BN (F-43m), Zn on B's site, charge +1, spin 1, about C3v symmetry, nucleus: N with 4 B at 1.56 to 1.57 Å, 2.39 Å from the atom with the most spin, mean of 6 alike / r²SCAN on HSE06 geometries / C_Q(¹⁴N): 0.24 MHz / atomic spin population (Voronoi partitioning): 0.048 electrons
wurtzite AlN, Be_Al–Mg_Al pair, charge 0, spin 1, about C1 symmetry, nucleus: N with 3 Al at 1.88 to 1.89 Å, with the most spin / r²SCAN on HSE06 geometries / C_Q(¹⁴N): 5.47 MHz / atomic spin population (Voronoi partitioning): 0.730 electrons
beta-Si3N4 (P63/m), Ag_Si, charge 0, spin 3/2, about Cs symmetry, nucleus: N with 2 Si at 1.73 Å and 1 Ag at 1.97 Å, with the most spin / r²SCAN on HSE06 geometries / C_Q(¹⁴N): -0.96 MHz / atomic spin population (Voronoi partitioning): 0.702 electrons
B4 ZnO, Li_Zn–N_O pair, charge -1, spin 1/2, about C3v symmetry, nucleus: N with 3 Zn at 1.92 to 1.93 Å and 1 Li at 2.32 Å, part of the defect and with the most spin / r²SCAN on HSE06 geometries / C_Q(¹⁴N): 5.05 MHz / atomic spin population (Voronoi partitioning): 0.818 electrons
wurtzite GaN, Mn_Ga–F_i pair, charge +1, spin 1, about Cs symmetry, nucleus: N with 1 Mn at 1.91 Å and 3 Ga at 1.94 to 2.06 Å, 1.91 Å from the atom with the most spin / r²SCAN on HSE06 geometries (remark: may be spin-contaminated) / C_Q(¹⁴N): 1.92 MHz / atomic spin population (Voronoi partitioning): -0.105 electrons
C-type Y2O3, Hf_Y–N_O pair, charge -1, spin 1/2, on the Y site with 6 O at a mean 2.28 Å, about C1 symmetry, nucleus: N with 1 Hf at 2.03 Å and 3 Y at 2.31 to 2.34 Å, part of the defect, 5.4 Å from the atom with the most spin / PBEsol on HSE06 geometries (remark: the sign means little, as η is near 1) / C_Q(¹⁴N): -0.92 MHz
corundum (Al2O3), Ca_Al–N_O pair, charge -1, spin 1/2, about C1 symmetry, nucleus: N with 3 Al at 1.86 to 1.96 Å and 1 Ca at 2.31 Å, part of the defect and with the most spin / r²SCAN on HSE06 geometries / C_Q(¹⁴N): 6.01 MHz / atomic spin population (Voronoi partitioning): 0.841 electrons